First-principles data

C3Lu2Ni5 [P4/mbm] by DFT (r2SCAN) => volumetric mass density 9.16 g/cm³, E_hull (compound itself excluded from the hull) 4 meV per atom, cohesive energy per atom 5.82 eV/atom, D(EF) 0.34 per eV per atom
AsTeZr [Immm] by DFT (r2SCAN) => volumetric mass density 6.74 g/cm³, E_hull (compound itself excluded from the hull) -4 meV per atom, cohesive energy per atom 4.63 eV/atom, D(EF) 0.12 per eV per atom
AcLuS3 [Pnma] by DFT (PBEsol) => volumetric mass density 6.74 g/cm³
Br3Rb [R-3m] by DFT (r2SCAN) => volumetric mass density 3.83 g/cm³, E_hull (compound itself excluded from the hull) 35 meV per atom, cohesive energy per atom 2.21 eV/atom
Pb5Bi2S8 [P-3m1] by r²SCAN+rVV10 => volumetric mass density 7.24 g/cm³, E_hull (compound itself excluded from the hull) 16 meV per atom, cohesive energy per atom 3.60 eV/atom
SeTa2 [P4/nmm] by r²SCAN+rVV10 => volumetric mass density 12.94 g/cm³, E_hull (compound itself excluded from the hull) -4 meV per atom, cohesive energy per atom 7.00 eV/atom, D(EF) 0.62 per eV per atom
Br4Cl2Ge3 [P-1] by r²SCAN+rVV10 => volumetric mass density 3.84 g/cm³
ThTiBr8 [I-4] by r²SCAN+rVV10 => volumetric mass density 4.51 g/cm³, E_hull (compound itself excluded from the hull) 143 meV per atom, cohesive energy per atom 3.83 eV/atom
LiScAuAl [F-43m] by DFT (r2SCAN) => volumetric mass density 6.98 g/cm³, E_hull (compound itself excluded from the hull) -78 meV per atom, cohesive energy per atom 3.86 eV/atom
TlAs [R-3m] by DFT (PBE) => volumetric mass density 8.42 g/cm³, E_hull (compound itself excluded from the hull) 21 meV per atom, cohesive energy per atom 2.47 eV/atom, D(EF) 0.48 per eV per atom
C2F3KO3 [Pm] by DFT (r2SCAN) => volumetric mass density 2.02 g/cm³, E_hull (compound itself excluded from the hull) 24 meV per atom, cohesive energy per atom 4.87 eV/atom
Be2Br2I4Zn [I-42d] by r²SCAN+rVV10 => volumetric mass density 4.47 g/cm³, E_hull (compound itself excluded from the hull) 21 meV per atom, cohesive energy per atom 2.82 eV/atom
As2P3Y [P21/m] by DFT (r2SCAN) => volumetric mass density 4.16 g/cm³, E_hull (compound itself excluded from the hull) 115 meV per atom, cohesive energy per atom 3.86 eV/atom
BeOOsRu [P3m1] by DFT (r2SCAN) => volumetric mass density 12.62 g/cm³, E_hull (compound itself excluded from the hull) 72 meV per atom, cohesive energy per atom 6.69 eV/atom, D(EF) 0.35 per eV per atom
Fe4Os2Si3Ti3 [I4/mmm] by DFT (r2SCAN) => volumetric mass density 9.53 g/cm³, E_hull (compound itself excluded from the hull) 40 meV per atom, cohesive energy per atom 5.80 eV/atom
AgNaS4Y2 [Imma] by DFT (r2SCAN) => volumetric mass density 4.12 g/cm³, E_hull (compound itself excluded from the hull) 21 meV per atom, cohesive energy per atom 4.83 eV/atom
AuCl3Cs [I4/mcm] by rev-vdW-DF2 => volumetric mass density 4.96 g/cm³, E_hull (compound itself excluded from the hull) 6 meV per atom, D(EF) 0.06 per eV per atom
SiTeTi [I4/mmm] by r²SCAN+rVV10 => volumetric mass density 5.48 g/cm³, E_hull (compound itself excluded from the hull) 102 meV per atom, cohesive energy per atom 4.68 eV/atom, D(EF) 0.16 per eV per atom
CsAlSbI7 [Cm] by r²SCAN+rVV10 => volumetric mass density 4.48 g/cm³, E_hull (compound itself excluded from the hull) 35 meV per atom, cohesive energy per atom 2.57 eV/atom
C2HfW [P63/mmc] by DFT (r2SCAN) => volumetric mass density 14.35 g/cm³, cohesive energy per atom 8.00 eV/atom, D(EF) 0.025 per eV per atom
SbTcW [F-43m] by DFT (r2SCAN) => volumetric mass density 11.68 g/cm³, cohesive energy per atom 5.43 eV/atom, D(EF) 0.12 per eV per atom
Pt2S3Tl [P-3m1] by r²SCAN+rVV10 => volumetric mass density 8.98 g/cm³, E_hull (compound itself excluded from the hull) -34 meV per atom, cohesive energy per atom 4.50 eV/atom
Li6Mg5In4Cl20 [C2/m] by r²SCAN+rVV10 => volumetric mass density 2.91 g/cm³, E_hull (compound itself excluded from the hull) 24 meV per atom, cohesive energy per atom 3.48 eV/atom
Ca2PdB2N2 [Immm] by DFT (r2SCAN) => volumetric mass density 4.06 g/cm³, cohesive energy per atom 5.21 eV/atom, D(EF) 0.142 per eV per atom